HSE06 gives nitrogen substituting for oxygen in amorphous InGaZnO4 with a low density of 5.24 g/cm³ (E_F at CBM, vs. ½N2 and ½O2, original O-site coordination: 1 Zn (2.00 Å) + 2 In (2.04, 2.05 Å)) (remark: a learned potential made the glass; not checked against measurements, and a related check on crystals missed; a single hole may be bound too weakly; one site in one model) a formation energy (charge 0) of 4.47 eV. RPBE gives Mn at the Σ13 (431)[-111] symmetric tilt grain boundary in fcc Cu (1.02 solute atoms per nm²) (remark: the same calculation in r2SCAN missed its lab check) a segregation energy from its most stable site in bulk Cu (negative if bound) (most stable site) of -0.27 eV. r2SCAN gives an In atom (bonded to 6 O at 2.14 to 2.28 Å) in amorphous In-Ga-Zn oxide (In:Ga:Zn = 3:1:1) (defect-free, quenched sample 2) (remark: such values missed their lab check, which had only other elements; a learned potential made the glass) a quadrupole coupling C_Q of ¹¹⁵In of -176 MHz and a field-gradient asymmetry η of 0.17. PBEsol on r²SCAN+rVV10 geometries gives a cubic-derived (Fm-3m) ZrO2 (110) film with 12 layers of metal ions and vacuum on both sides (uncovered surfaces, symmetry kept fixed) (remark: not checked against measurements; keeps its phase only while its symmetry is held) a surface energy (mean of both faces) of 1.4 J/m², an energy relative to the bulk monoclinic (P21/c) phase of 411.8 meV per cation and a magnitude of the difference between its faces' vacuum levels of 0.00 eV.